Calculated properties

Q: What does r2SCAN+rVV10//rev-vdW-DF2 give for PF₃-precovered (1.7 nm⁻²), Si-terminated NiSi₂(111) with adsorbed SiH₂I₂ (1.15 nm² cell) (remark: the same calculation in rev-vdW-DF2 missed its lab check on clean surfaces; an adsorbed state may be short-lived)?
A: The adsorption energy (negative if bound) is -0.58 eV and the change in adsorption energy from the clean surface (positive if weaker) is -0.04 eV.